{"formula": "MgCdPtO4", "sg": "Cc", "xc": "r²SCAN", "E_f [eV/atom]": -1.52}
{"formula": "LuNiO3 perovskite", "sg": "P21/c", "xc": "r2SCAN+U", "ρ [g cm⁻³]": 9.10, "energy above the lowest-energy combination of other phases [meV per atom]": -5}
{"formula": "MnP-type ZrTe", "xc": "r²SCAN", "B0 [GPa]": 91}
{"formula": "NiPtP4", "sg": "Pna21", "xc": "r²SCAN", "ρ [g cm⁻³]": 7.16, "energy above the lowest-energy combination of other phases [meV per atom]": 28, "energy of cohesion [eV/atom]": 4.57}
{"formula": "ThGe2", "sg": "Cmcm", "case": "(111) slab", "xc": "r²SCAN", "surface energy γ [J/m^2]": 0.94}
{"formula": "NaDySe2", "sg": "R-3m", "xc": "r2SCAN+rVV10", "remark": "4f moments left out", "magnetization M [μ_B/atom]": 0.00}
{"formula": "BiVWO7", "sg": "P-1", "xc": "HSE06", "calculated direct gap Eg^dir [eV]": 0.07}
{"formula": "SrPd5Pt3TlSi8", "sg": "P1", "xc": "r²SCAN", "volume [Å³/atom]": 17.9}